Calculated properties

| Compound | System | Theory | Remark | Result |
|---|---|---|---|---|
| CH3CH2SH on clean Ru(0001) | intact molecule, surface coverage 0.99 nm^-2 | RPA@PBEsol//r²SCAN+rVV10 | this method missed its lab check; at best metastable, as a reacted form is lower in r2SCAN+rVV10 | energy of adsorption, negative when adsorption is favorable -1.47 eV |
| adsorbed Mo(CO)6 on bare Mo(110) | non-dissociative adsorption, θ = 0.89 nm⁻² | RPA@PBEsol//r²SCAN+rVV10 | not checked against measurements; partly dissociated, with a bond stretched by over 18% | energy of adsorption, negative when adsorption is favorable -4.19 eV |
| CF4 adsorbed on Ir(211) | - | rev-vdW-DF2 | this method missed its lab check | E$_{ad}$ (negative = bound) -0.18 eV; energy of formation from HF(g), CH$_4$(g) and H$_2$(g) 2.33 eV |
| Al(NMe2)3 adsorbed on bare α-Al2O3(0001) | intact molecule, surface coverage 0.73 nm^-2 | r²SCAN+rVV10 | not checked against measurements; partly dissociated, with a bond stretched by over 18%; counts from the monomer, though the vapour can be largely dimers | energy of adsorption, negative when adsorption is favorable -6.55 eV |
| OH adsorbed on amorphous Si3N4 with 4.3 NH2 and 4.3 NH per nm² | coverage 0.86 per nm², intact | ωB97M-V//r²SCAN+rVV10 | not checked against measurements; one small patch, and a learned potential made the glass; the surface is metastable, as it has a lower form; a bond of the surface opens | energy of adsorption, negative when adsorption is favorable -2.56 eV |
| atomic Br adsorbed on Si-terminated ZrSi2(021) (axes c < a < b) | - | r²SCAN+rVV10//rev-vdW-DF2 | the same calculation in rev-vdW-DF2 missed its lab check | E$_{ad}$ (negative = bound) -3.60 eV; formation energy relative to HBr(g) and H$_2$(g) -1.91 eV |
| HfCp(NMe2)3 adsorbed on Si(100)-(2×1), with one F on each dimer atom | intact molecule, surface coverage 0.85 nm^-2 | RPBE-D3//r²SCAN+rVV10 | not checked against measurements; partly dissociated, with a bond stretched by over 18%; at best metastable, as a reacted form is lower in r2SCAN+rVV10 | energy of adsorption, negative when adsorption is favorable -0.75 eV |
| Ru(acac)3 adsorbed on hydroxylated monoclinic HfO2(-111), with 2.3 terminal OH and 2.3 bridging OH per nm² | intact molecule, surface coverage 0.57 nm^-2 | r²SCAN+rVV10 | not checked against measurements; partly dissociated, with a bond stretched by over 18% | energy of adsorption, negative when adsorption is favorable -2.29 eV |
| O$_2$/Rh(111) with 1.3 acac nm⁻² preadsorbed | 1.57 nm² cell, acac: acetylacetonate | optB88-vdW//rev-vdW-DF2 | the same calculation in rev-vdW-DF2 missed its lab check on clean surfaces | E$_{ad}$ (negative = bound) -1.82 eV |
| EtOH adsorbed on Si0.5Ge0.5(100), with OH on each dimer's Si and H on its Ge, on alternate sides of the row | intact molecule, surface coverage 0.82 nm^-2 | ωB97M-V//r²SCAN+rVV10 | not checked against measurements; one random arrangement of the alloy | energy of adsorption, negative when adsorption is favorable -0.73 eV |
| Al(CH$_3$)F$_2$ on W(110) | - | r²SCAN+rVV10//rev-vdW-DF2 | the same calculation in rev-vdW-DF2 missed its lab check; some starts fell apart, so it may be short-lived | E$_{ad}$ (negative = bound) -2.25 eV; formation energy w.r.t. Al(s) + CH$_4$(g) + HF(g) + H$_2$(g) -4.27 eV |
| dicobalt hexacarbonyl tert-butylacetylene adsorbed on α-cristobalite SiO2(101) with 4.9 Si-CH3 per nm² | intact molecule, surface coverage 0.61 nm^-2 | HSE06-D3//r²SCAN+rVV10 | not checked against measurements | energy of adsorption, negative when adsorption is favorable -0.64 eV |
| SiHMe3 adsorbed on TiN(111), with a full layer of NH in the places of the next N | intact molecule, surface coverage 1.08 nm^-2 | vdW-DF2 | not checked against measurements; an idealized termination | energy of adsorption, negative when adsorption is favorable -0.41 eV |
| HfCl$_4$ on unpassivated GaAs(110) | intact molecule, surface coverage 0.74 nm^-2 | r²SCAN+rVV10 | this method missed its lab check | energy of adsorption, negative when adsorption is favorable -1.18 eV |
| SiHI$_3$ adsorbed on the Si-terminated (10$\bar{1}$1) surface of hexagonal MoSi$_2$ | - | rev-vdW-DF2 | this method missed its lab check | E$_{ad}$ (negative = bound) -0.70 eV; energy of formation from HI(g), SiH$_4$(g) and H$_2$(g) -2.72 eV |
| SiI$_3$CH$_3$(ads) on TaSi$_2$(10$\bar{1}$2) with Si termination | - | optB88-vdW//rev-vdW-DF2 | the same calculation in rev-vdW-DF2 missed its lab check | E$_{ad}$ (negative = bound) -0.74 eV; energy of formation from CH$_4$(g), SiH$_4$(g), HI(g) and H$_2$(g) -2.74 eV |
| InMe3 adsorbed on bare bixbyite Y2O3(111) | intact molecule, surface coverage 0.52 nm^-2 | ωB97M-V//r²SCAN+rVV10 | not checked against measurements | energy of adsorption, negative when adsorption is favorable -2.14 eV |
| AlCl3/H:4H-SiC(000-1), with each top-layer C bonded to a single H | non-dissociative adsorption, θ = 1.02 nm⁻² | r²SCAN+rVV10 | not checked against measurements; counts from the monomer, though the vapour can be largely dimers | energy of adsorption, negative when adsorption is favorable -0.47 eV |
| NH3 adsorbed on θ-TaN(0001), with a full layer of NH in the places of the next N | coverage 1.12 per nm², intact | r²SCAN+rVV10 | not checked against measurements; an idealized termination | energy of adsorption, negative when adsorption is favorable -0.23 eV |
| atomic H adsorbed on bare C54-TiSi2(001) | adsorbate surface density 0.64 × 10¹⁸ m⁻² | r²SCAN+rVV10 | not checked against measurements; the thin slab distorts; the surface is metastable, as it has a lower form | energy of adsorption, negative when adsorption is favorable -2.59 eV; adsorption energy referenced to half a gas-phase H$_2$ molecule -0.25 eV |
| tricarbonyl(1,3-cyclohexadiene)ruthenium adsorbed on bare monoclinic WO3(001) | coverage 0.92 per nm², intact | r²SCAN+rVV10 | not checked against measurements | energy of adsorption, negative when adsorption is favorable -1.00 eV |
| MeOH adsorbed on bare α-MoO3(010) | intact molecule, surface coverage 0.77 nm^-2 | RPBE-D3//r²SCAN+rVV10 | - | energy of adsorption, negative when adsorption is favorable -0.27 eV |
| CF$_4$ on am-InGaZnO$_4$ with a surface OH concentration of 6.9×10¹⁴ cm⁻² | intact molecule, surface coverage 0.86 nm^-2 | RPBE-D3//r²SCAN+rVV10 | not checked against measurements; one small patch, and a learned potential made the glass; the surface is metastable, as it has a lower form | energy of adsorption, negative when adsorption is favorable -0.18 eV |
| HF on AlN(0001) carrying F at a 3:4 ratio to the top Al atoms | intact molecule, surface coverage 1.00 nm^-2 | RPBE-D3//r²SCAN+rVV10 | not checked against measurements; partly dissociated, with a bond stretched by over 18%; the slab has an unscreened polarization field; a bond of the surface opens | energy of adsorption, negative when adsorption is favorable -1.31 eV |
| CH$_4$ on fluorinated r-SnO$_2$(110) with terminal and bridging F densities of 4.7 and 4.7 nm⁻² | intact molecule, surface coverage 0.78 nm^-2 | RPBE-D3//r²SCAN+rVV10 | not checked against measurements; depends on the slab's thickness | energy of adsorption, negative when adsorption is favorable -0.14 eV |
| AlMe3 adsorbed on a free monolayer of MoSe2 | intact molecule, surface coverage 0.66 nm^-2 | HSE06-D3//r²SCAN+rVV10 | not checked against measurements; counts from the monomer, though the vapour can be largely dimers | energy of adsorption, negative when adsorption is favorable -0.81 eV |
| Ir(acac)(CO)2 adsorbed on Si-terminated IrSi(011) (axes b < a < c) | acac: acetylacetonate | rev-vdW-DF2 | this method missed its lab check | E$_{ad}$ (negative = bound) -2.76 eV; formation energy w.r.t. Ir(s) + CH$_4$(g) + H$_2$O(g) + H$_2$(g) 6.98 eV |
| Ti(OEt)4 adsorbed on bare Cu(111) | intact molecule, surface coverage 0.67 nm^-2 | vdW-DF2 | the same calculation in r2SCAN+rVV10 missed its lab check; counts from the monomer, though the vapour can be largely dimers | energy of adsorption, negative when adsorption is favorable -0.90 eV |
| Zr(NEtMe)4 adsorbed on bare anatase TiO2(101) | intact molecule, surface coverage 0.52 nm^-2 | ωB97M-V//r²SCAN+rVV10 | not checked against measurements; partly dissociated, with a bond stretched by over 18% | energy of adsorption, negative when adsorption is favorable -3.49 eV |
| Al(CH$_3$)$_2$Cl adsorbate on Al-terminated γ-TiAl (110) | - | rev-vdW-DF2 | this method missed its lab check | E$_{ad}$ (negative = bound) -1.30 eV; formation energy w.r.t. Al(s) + CH$_4$(g) + HCl(g) + H$_2$(g) -1.16 eV |
| cyclo[CH(CH$_2$CH$_3$)CH$_2$CH$_2$CH$_2$CH$_2$] adsorbate on CsCl-type RuSi(110), Ru/Si-terminated | - | optB88-vdW//rev-vdW-DF2 | the same calculation in rev-vdW-DF2 missed its lab check | E$_{ad}$ (negative = bound) -0.84 eV; formation energy relative to CH$_4$(g) and H$_2$(g) 3.81 eV |
| CH$_4$ on unpassivated RuAl(110) | intact molecule, surface coverage 1.00 nm^-2 | vdW-DF2 | the same calculation in r2SCAN+rVV10 missed its lab check | energy of adsorption, negative when adsorption is favorable -0.15 eV |